Formula; Space group; Theory; Largest local magnetic moment (spin contribution) [Bohr magnetons]
trigonal Li2MnF6; P-31c; PBEsol+U; 2.857
LaNi2Sn2; P4/nmm; PBE; 0.000